Simulation summary

When Hf9PdZn3Pb (space group Amm2) is calculated with r2SCAN+rVV10, the total magnetic moment per atom is 0.00 Bohr magnetons per atom.
When Zn4PoTe2Se (space group I-4) is calculated with the study of doping limits (r2SCAN, against HSE06's band edges), the VBM-referenced Fermi energy at the hole-doping limit is -0.32 eV and the n-type doping limit below the CBM is -0.06 eV.